Computed values

- Zn2Pd2La3Si4 in #71: r²SCAN states at the Fermi level per eV per atom of its element (La 5d) 0.88, states at the Fermi level per eV per atom of its element (La 4f) 0.081, states at the Fermi level per eV per atom of its element (Pd 4d) 0.32, states at the Fermi level per eV per atom of its element (Zn 3d) 0.013, states at the Fermi level per eV per atom of its element (Si 3p) 0.32
- ZrTeS in #6: r2SCAN+rVV10 states at the Fermi level per eV per atom of its element (Zr 4d) 0.84, states at the Fermi level per eV per atom of its element (Te 5s) 0.011, states at the Fermi level per eV per atom of its element (Te 5p) 0.40, states at the Fermi level per eV per atom of its element (S 3p) 0.18
- Bi4Au3AgSr2 in #115: r2SCAN+rVV10 states at the Fermi level per eV per atom of its element (Sr 4d) 0.19, states at the Fermi level per eV per atom of its element (Ag 4d) 0.061, states at the Fermi level per eV per atom of its element (Au 5d) 0.093, states at the Fermi level per eV per atom of its element (Bi 6s) 0.026, states at the Fermi level per eV per atom of its element (Bi 6p) 0.42
- CoGe in P6/mmm: r²SCAN states at the Fermi level per eV per atom of its element (Co 3d) 0.43, states at the Fermi level per eV per atom of its element (Ge 4s) 0.021, states at the Fermi level per eV per atom of its element (Ge 4p) 0.18
- ZnIr6Fe2 in #136: r²SCAN states at the Fermi level per eV per atom of its element (Fe 3d) 0.68, states at the Fermi level per eV per atom of its element (Ir 5d) 0.93, states at the Fermi level per eV per atom of its element (Zn 3d) 0.028
- AgRh2Ba5 in #140: r²SCAN states at the Fermi level per eV per atom of its element (Ba 5d) 0.81, states at the Fermi level per eV per atom of its element (Rh 4d) 0.31, states at the Fermi level per eV per atom of its element (Ag 4d) 0.021
- Sc6As3TeSe2 in #12: r²SCAN states at the Fermi level per eV per atom of its element (Sc 3d) 0.75, states at the Fermi level per eV per atom of its element (As 4s) 0.004, states at the Fermi level per eV per atom of its element (As 4p) 0.056, states at the Fermi level per eV per atom of its element (Te 5s) 0.003, states at the Fermi level per eV per atom of its element (Te 5p) 0.083, states at the Fermi level per eV per atom of its element (Se 4p) 0.065
- NbTaSn2Te4 in #187: r2SCAN+rVV10 states at the Fermi level per eV per atom of its element (Sn 5s) 0.085, states at the Fermi level per eV per atom of its element (Sn 5p) 0.38, states at the Fermi level per eV per atom of its element (Ta 5d) 1.20, states at the Fermi level per eV per atom of its element (Nb 4d) 0.94, states at the Fermi level per eV per atom of its element (Te 5s) 0.010, states at the Fermi level per eV per atom of its element (Te 5p) 0.16
- Pd5SrSb2 in #71: r²SCAN states at the Fermi level per eV per atom of its element (Sr 4d) 0.37, states at the Fermi level per eV per atom of its element (Pd 4d) 0.38, states at the Fermi level per eV per atom of its element (Sb 5s) 0.042, states at the Fermi level per eV per atom of its element (Sb 5p) 0.64
- MgNi4In in F-43m: r²SCAN states at the Fermi level per eV per atom of its element (Ni 3d) 1.06, states at the Fermi level per eV per atom of its element (In 5s) 0.17, states at the Fermi level per eV per atom of its element (In 5p) 0.34
- Zn3AgSr2Si4 in #115: r²SCAN states at the Fermi level per eV per atom of its element (Sr 4d) 0.29, states at the Fermi level per eV per atom of its element (Ag 4d) 0.12, states at the Fermi level per eV per atom of its element (Zn 3d) 0.021, states at the Fermi level per eV per atom of its element (Si 3p) 0.50
- Sn8Pd2Sb in #1: r²SCAN states at the Fermi level per eV per atom of its element (Pd 4d) 0.17, states at the Fermi level per eV per atom of its element (Sn 5s) 0.080, states at the Fermi level per eV per atom of its element (Sn 5p) 0.30, states at the Fermi level per eV per atom of its element (Sb 5s) 0.050, states at the Fermi level per eV per atom of its element (Sb 5p) 0.41